{"compound": "CuSnO2", "space_group": "P4mm", "system": "sheet, 3 layers", "method": "r2SCAN", "remark": "doubtful", "work function [eV]": 4.99}